DFT results

With DFT-LDA, we obtain for CsRbAgBiBr6 in No. 99 (remark: doubtful: the cell and its end members may not have kept one structure) an energy of mixing from Cs2AgBiBr6 and Rb2AgBiBr6 in the P4/mmm structure of -2.072 meV/atom. With DFT-LDA, we obtain for a two-dimensional crystal of alpha-SnO (1-layer slab) a computed smallest direct gap of 3.081 eV. In the lab, bulk SnO (P4/nmm) shows a smallest direct gap of 2.27 eV. With DFT (PBE), we obtain for the (110) surface of NbP in I41md (12.9 Å film) (remark: doubtful: it includes the strain energy of another functional's geometry) a surface energy of 2.2 J/m2. Calculations on Sc4InB2N7 in Cm with DFT (PBE) yield a volume of 12 Å³/atom. Calculations on CuPt-type In0.5Al0.5P with DFT (PBEsol) yield a volume of 23 Å³/atom. With r2SCAN+D3(BJ)-ATM, we obtain for Ta6S6AsSe5 in No. 8 (far configuration) a density of states within about 0.4 eV of the Fermi level of 0.649 states/eV per atom and an interaction energy of the pair (negative for attraction) of -0.064 eV. With DFT (PBEsol), we obtain for a (11-20)-oriented PbSnSeTe surface in No. 160 (6.6 Å thick film) an electron affinity of 4.1 eV. With PET-OMat-S (machine-learned potential), we obtain for a two-dimensional crystal of ordered Sb2Se1.5Te0.75S0.75 a formation energy of -0.2 eV/atom.